Formula & Space group & System & Functional & Remark & Result \\
\hline
LaBiO2S & I4mm & - & SCAN+rVV10 & - & electron effective mass 0.34 m_0 \\
MgTiRhIn & F-43m & - & TM & - & atomic volume 16.5 A^3/atom \\
Mo$_{2}$CuAl$_{9}$ & P312, trigonal & - & MS-PBEl & - & computed E$_{g}$ 0.00 eV \\
NaSrAs & F-43m, cubic & - & LDA & - & electron effective mass 0.16 m_0 \\
LuBrI$_{2}$ & P2$_{1}$/m, monoclinic & +1.5% biaxial strain parallel to (010) & HSE06+D3(BJ) & - & computed E$_{g}$ 3.34 eV \\
AuOCl (gold oxychloride) & P-1, triclinic & - & r2SCAN+D3(BJ) & without LO-TO splitting & top zone-centre optical mode 636 cm⁻¹ \\
BaMg2Cu2 & I4/mmm & - & optB88-vdW & - & DOS within ~0.2 eV of E$_{F}$ 0.537 states/eV per atom \\
Au$_{2}$CrO$_{2}$ & P-3m1, trigonal & at the lattice parameters of Ag$_{2}$CrO$_{2}$ & r2SCAN & doubtful & DOS within ~0.2 eV of E$_{F}$ 0.351 states/eV per atom \\